First-principles data

Q: What does r²SCAN+rVV10 + transition-state theory with a kT/h prefactor give for a N3≡Ga• dangling bond near the Si₃N₄/GaN polar-face interfaces (0.6 Å into the GaN from interface 1, the Ga face, (0001), of GaN against Si3N4, total charge 0, reaction: Ga• + H2 → Ga-H + H) (remark: one path at one site in one model; a route with other bond changes is lower; the released atom ends up bonded, not free; an end point may not be fully relaxed; not checked against measurements)?
A: The base-10 logarithm of the reverse rate constant (s⁻¹) including zero-point energy at 125 °C is 10.6 and the base-10 logarithm of the reverse rate constant (s⁻¹) including zero-point energy at 400 °C is 11.8.